DFT results

At the HSE06 level, Cu2CdGeTe4 (Ama2, orthorhombic) (on the lattice of Cu2CdSiTe4) shows a calculated smallest direct gap of 0.477 eV.